Calculated properties

r2SCAN + T-matrix and Boltzmann transport gives H on C's site in 3C-SiC (F-43m) (charge +1, H relaxed off the site, like an interstitial beside a vacancy, no free-carrier scattering, 1e20 defects/cm³) (remark: this method missed its lab check on dopants that give free carriers; the defect's scattering is probably a little low; may not be converged in the phonon mesh) a relative lowering of the 300 K lattice thermal conductivity of 63 % and an added lattice thermal resistivity Δ(1/κL) at 300 K of 3.4 m K/kW.
HSE06 (partly with r2SCAN force constants) + T-matrix and Boltzmann transport gives P substituting for B (P_B) in cubic AsB (q = +1, 1 unpaired spin, defect density 1e20 cm⁻³, without phonon-carrier scattering) (remark: the same calculation in r2SCAN missed its lab check on dopants that give free carriers; leaves out scattering by the defect's spin or reorientation; rough, as its electronic state depends on the k-points) a relative lowering of the 300 K lattice thermal conductivity of 93 % and an added lattice thermal resistivity Δ(1/κL) at 300 K of 7.6 m K/kW.